DFT results

Task: estimate the HSE result for NiLa (P6_3/mmc).
Answer: theoretical energy gap 0.0 eV
Measurements on NiLa (Cmcm) find a band gap of 0 eV (a metal, no gap).